Calculated properties

* Ca2(BO3)Cl in P21/c, no. 14: HSE06 hybrid DFT theoretical energy band gap 6.34 eV